[r2SCAN meta-GGA] Ga2O3 (amorphous), Ga atom (bonded to 5 O; 3.86 Å from the defect) at interstitial H (charge -1; as H on metal; nearest metals Ga at 1.5 Å, Ga at 2.7 Å, Ga at 2.9 Å, Ga at 3.1 Å and Ga at 3.4 Å) (remark: such values missed their lab check; a learned potential made the glass; usually not the lowest form at this charge): NQCC C_Q for Ga-71 = -10.6 MHz, electric field gradient asymmetry parameter = 0.86
[r2SCAN-D4//ωB97X-D3(BJ)] gas-phase dissociative ionization e⁻ + SiEt(NMe2)2 → SiEt(NMe2) + NMe2⁺ + 2 e⁻ (remark: not checked against measurements; a ground state's spin is unsure; the ion is taken intact, though it has a lower isomer): 0 K thermochemical threshold energy = 10.89 eV
[HSE06 on r2SCAN geometries] InGaZnO4 (amorphous), O atom (bonded to 2 In, 1 Ga and 1 Zn; 3.99 Å from the defect) at interstitial H (charge -1; as a hydroxyl; nearest metals Zn at 2.2 Å, Ga at 2.2 Å, Ga at 2.6 Å, Zn at 2.8 Å and In at 3.1 Å) (remark: such values missed their lab check; a learned potential made the glass; metals trap two of the electrons, and in HSE06 such forms are almost never as stable as charge +1; includes a lasting rearrangement of the glass): nuclear quadrupole coupling constant C_Q of ¹⁷O = 3.52 MHz
[r2SCAN+rVV10//rev-vdW-DF2] BCl2 adsorbed on the Mo(321) surface precovered with 23.4 × 10^14 B atoms/cm², 1.11 nm² cell (remark: the same calculation in rev-vdW-DF2 missed its lab check on clean surfaces; the layer has a lower arrangement that the search missed): E_form (ref. HCl(g), BH3(g), H2(g)) = -2.92 eV
[scalar-relativistic ωB97M-V] an isolated pair of neutral P and Os atoms, lowest electronic state found, relative to the separate atoms (remark: not checked against measurements; lacks spin-orbit coupling, which matters here): energy relative to the separated atoms at R = 1.5 Å = 7.008 eV, energy relative to the separated atoms at R = 1.6 Å = 1.985 eV, energy relative to the separated atoms at R = 1.8 Å = -2.691 eV, energy relative to the separated atoms at R = 2 Å = -3.579 eV
[transition-state theory on optB88-vdW//r2SCAN+rVV10] OH- and NH-terminated β-Si3N4(0001) (6.0 OH/nm², 6.0 NH/nm²), tricarbonyl(trimethylenemethane)ruthenium adsorbed on a full inhibitor layer of (dimethylamino)trimethylsilane (bound by SiMe3(NMe2) + H* → SiC3H9* + C2H7N; 2.0 per nm²), less one molecule per cell,, 1.50 nm² cell, gas at 10 Pa (remark: not checked against measurements; the slab has a lower form; with estimated vibrations): log₁₀ of the equilibrium fractional surface coverage of the undissociated molecule at 250 °C, reactions excluded = -6.3
[rev-vdW-DF2//r2SCAN+rVV10] Si0.75Ge0.25(001) 2×1, H-covered, strained to Si, −1.0%, reaction PH3(g) + H* → PH2* + H2(g) (exchange with a surface group; the two bonds swap partners) at a surface Si atom, 2.36 nm² cell (remark: not checked against measurements; one random arrangement of the alloy): activation energy from the adsorbed state = 2.01 eV, transition-state energy relative to the separated reactants = 1.81 eV, reverse activation energy from the adsorbed products = 2.16 eV, effective energy barrier including the desorption step (largest climb from any state to any later state) = 2.01 eV
[r2SCAN+rVV10] wurtzite Al0.75Sc0.25N:Mg (12.5% of cation sites) with compensating N vacancies (4.17% of N sites), stress-free, one quasi-random Al30Sc12Mg6N46 cell, lowest unconstrained path found for polarization reversal in 48 formula units (remark: not checked against measurements): switching barrier Eb = 34.0 meV per formula unit
[B2GP-PLYP-D3(BJ)//ωB97X-D3(BJ)] gas-phase ion-pair formation e⁻ + TaF5(SMe2) → TaF5⁻ + Me2S⁺ + e⁻ (remark: not checked against measurements): 0 K thermochemical threshold energy = 8.50 eV
[r2SCAN+rVV10] Si(100)-(2×1):H with one H on each dimer atom, etch step (*Si)2(*SiH)SiH + H2O(g) → (*Si)2(*SiH)Si(OH) + H2(g) (H2O replacing H), 1.18 nm² cell: d(Si–O) of the new bond in the product = 1.66 Å
[r2SCAN+rVV10//rev-vdW-DF2] reaction Ru(Me-amd)* → Ru(CH3NC(CH3)NCH2)* + H* on Ru(10-11), Me-amd: N,N'-dimethylacetamidinate (remark: this method puts whole depositions too far uphill): reaction energy at infinite separation of the adsorbed species = -0.34 eV
[r2SCAN-D4//ωB97X-D3(BJ)] dissociative ionization of gas-phase TaOCl3 by electron impact to give TaOCl2⁺ + Cl + 2e⁻ (remark: not checked against measurements): 0 K thermochemical threshold energy = 13.57 eV